DFT results

crystal, space group, functional, result, measured
Pb3STe2, P-3m1, r2SCAN, highest Γ-point phonon frequency of the simulation cell 178.1 cm-1, -
tetragonal AlInN2, "P-4m2, tetragonal", PBEsol, highest Γ-point phonon frequency of the simulation cell 648.1 cm-1; energy relative to the composition-weighted average of AlN and InN in their F-43m forms 52.99 meV atom⁻¹, -
triclinic MgCdHgSeTe2, "P1, triclinic", r2SCAN, highest Γ-point phonon frequency of the simulation cell 267.7 cm-1; energy relative to the composition-weighted average of Cd2HgSeTe2 and Mg2HgSeTe2 in their Cm forms -6.505 meV atom⁻¹, -
monoclinic Cu2Al2S3O, "Pm, monoclinic", r2SCAN, highest Γ-point phonon frequency of the simulation cell 550.5 cm-1, -
monoclinic Cs2Cu2TeSe, "Pm, monoclinic", r2SCAN, highest Γ-point phonon frequency of the simulation cell 311.5 cm-1; energy relative to the composition-weighted average of CsCuSe and CsCuTe in their Cmcm forms 4.763 meV atom⁻¹, -
rhombohedral ZrSn3Se8, "R-3m, rhombohedral", r2SCAN+D3(BJ), highest Γ-point phonon frequency of the simulation cell 252.8 cm-1; energy relative to the composition-weighted average of SnSe2 and ZrSe2 in their R-3m forms 49.66 meV atom⁻¹, -
titanium nitride, -, PBEsol, highest Γ-point phonon frequency of the simulation cell 566.2 cm-1; ν (Hill average) 0.222; isotropic aggregate V_P 10.21 km/s; transverse acoustic velocity v_T in polycrystalline form 6.101 km/s; Debye temperature from elastic constants 956.2 K, "Poisson's ratio = 0.23 (298 K), longitudinal speed of sound = 9.4 km/s (Brillouin scattering), transverse speed of sound = 5.72 km/s (Brillouin scattering), Debye temperature = 636 K (B1, calorimetric, computed per mole of metal atoms only, low-temperature specific heat)"
CuAl5O8, F-43m, r2SCAN, highest Γ-point phonon frequency of the simulation cell 824.6 cm-1, -
CaCl2, R-3m, r2SCAN+D3(BJ), highest Γ-point phonon frequency of the simulation cell 296.0 cm-1, -
Pb2SeS3, Pm, PET-OMat-S (machine-learned potential), highest Γ-point phonon frequency of the simulation cell 463.0 cm-1, -
Si4SeS5O2, P1, PBEsol, highest Γ-point phonon frequency of the simulation cell 994.6 cm-1; energy relative to the composition-weighted average of Si2S3O and Si2Se3O in their C2 forms 2.269 meV atom⁻¹, -
trigonal Sn2TeSe6, "P-31m, trigonal", LDA, highest Γ-point phonon frequency of the simulation cell 239.4 cm-1, -
hexagonal calcium telluride, "P6_3/mmc, hexagonal", r2SCAN, highest Γ-point phonon frequency of the simulation cell 177.0 cm-1, -
pyrite-type germanium dioxide, -, PBEsol, highest Γ-point phonon frequency of the simulation cell 684.8 cm-1, -
monoclinic Si2Se3O, "C2, monoclinic", r2SCAN, highest Γ-point phonon frequency of the simulation cell 1008 cm-1, -
Ba2BiSbO6, R-3, PBEsol, highest Γ-point phonon frequency of the simulation cell 656.1 cm-1, -
BaSr3Ca4Sn4, Pm, HSE06, highest Γ-point phonon frequency of the simulation cell 184.3 cm-1; energy relative to the composition-weighted average of BaCaSn and SrCaSn in their Pnma forms 2.465 meV atom⁻¹, -
orthorhombic selenium, "Cmcm, orthorhombic", vdW-DF, highest Γ-point phonon frequency of the simulation cell 347.2 cm-1, -
monoclinic Cu2AlGaCl8, "C2, monoclinic", SOGGA, highest Γ-point phonon frequency of the simulation cell 481.9 cm-1; energy relative to the composition-weighted average of CuGaCl4 and CuAlCl4 in their I-4 forms 0.011 meV atom⁻¹, -
InAl3As4, I-42m, PBEsol, highest Γ-point phonon frequency of the simulation cell 366.0 cm-1, -
trigonal lithium hexafluorozirconate, -, r2SCAN, highest Γ-point phonon frequency of the simulation cell 578.7 cm-1, -
tetragonal RbP3, "I4/mcm, tetragonal", PBEsol, highest Γ-point phonon frequency of the simulation cell 783.9 cm-1, -
rhombohedral BaSbO3, "R-3, rhombohedral", HSE06, highest Γ-point phonon frequency of the simulation cell 646.6 cm-1, -
tetragonal MgLa2ZrO, "P4/mmm, tetragonal", MACE-MPA-0 (machine-learned potential), highest Γ-point phonon frequency of the simulation cell 411.5 cm-1, -